First-principles data

pristine iridium (111) substrate, surface Ir atom (bonded to H and 9 Ir, and to S of the adsorbate; 0.1 Å above the adsorbate-free surface's top heavy atom; one of 2 alike) beside reacted H2S (split into S (on Ir) and 2 × H (on Ir)), adsorbed at a surface density of 0.98 × 10¹⁴ per cm²
functional: PBEsol ΔSCF on r²SCAN+rVV10 geometries
remark: other products may be lower
core-level Ir 4f7/2 binding energy (from the Fermi level, calibrated to one measured line): 60.61 eV
core-level Ir 4f7/2 binding-energy shift (relative to the substrate's own line): -0.20 eV